Y3CF5 (#189), under an applied pressure of 2 GPa | DFT-PBEsol | atomic volume: 13.8 Å3/atom
CuIn5O8 (#216), ε_[001] = +0.5%, uniaxial | MACE-MPA-0 (machine-learned potential) | atomic volume: 13.9 Å3/atom
ordered Ge0.75Si0.25 (#164), ε_biax = -1% in the (11-20) plane | Tersoff (force field) | atomic volume: 21.6 Å3/atom
ordered Ga1.5Al0.5O3 (#8), ε_biax = -0.5% in the (010) plane | MACE-MPA-0+D3(BJ) (machine-learned potential) | atomic volume: 10.3 Å3/atom